First-principles data

Q: What does LDA give for CuNbAl2 [P4/mmm] (in the unit cell of TiNbAl2)?
A: The density of states within about 0.2 eV of the Fermi level is 0.309 states/eV per atom and the mean Fermi velocity is 5.359 10⁵ m/s.